Calculated properties

Ag3VSSe3 [#160] was studied in r2SCAN meta-GGA (remark: doubtful), where its average electron effective mass equals 3.80 m_e.
NaScSn2O6 [#123] was studied in DFT (PBEsol), where its average electron effective mass equals 0.24 m_e.
TlHBr2 [#140] was studied in GLLB-SC, where its average electron effective mass equals 0.36 m_e.
Within vdW-DF-C09, Rb3NbO4 [#121] (biaxially strained by +4.5% in the (100) plane, cell otherwise fixed) is found to have an average electron effective mass of 0.58 m_e.